First-principles data

| crystal | symmetry | system | method | average electron effective mass [m_0] |
|---|---|---|---|---|
| Na3ClBr2 | P-3m1 | - | GGA-PBEsol | 0.33 |
| C2H7N3O2 | #2 | - | r²SCAN | 3.22 |
| InHg2CsTe4 | #23 | - | GGA-PBEsol | 0.24 |
| ScBiCa2S5 | #36 | at 6 GPa | r²SCAN | 1.12 |